Computed values

We ran ωB97X-D3(BJ) on the product complex of the gas-phase protolysis Ru(Me-amd)2(CO)2 + HCOOH → Ru(Me-amd)(HCOO)(CO)2 + HMe-amd (singlet; HMe-amd: N,N'-dimethylacetamidine, Me-amd: N,N'-dimethylacetamidinate) and found that its d(H–N) for the bond formed by the reaction is 1.02 Å and its Mayer bond order of the H–N bond formed in the reaction is 0.90.